Calculated properties

Formula  Space group  Theory  Permittivity at 633 nm (ε1)  Permittivity at 633 nm (ε2)
La2Pd4AgAl3  No. 115  DFT (r2SCAN)  -7.5  12
Sc2IrSi2  No. 127  DFT (r2SCAN)  10  15
NbW2  No. 69  DFT (r2SCAN)  -3.8  24
Hf4ZrRu5  No. 123  DFT (r2SCAN)  7.4  24
TaVNiIr  No. 47  DFT (r2SCAN)  1.3  31
Ti6Sn2C  No. 225  DFT (r2SCAN)  8.0  17
ReB2-type OsB2  -  DFT (r2SCAN)  13  15
Ta4V2Si5  No. 72  DFT (r2SCAN)  2.5  19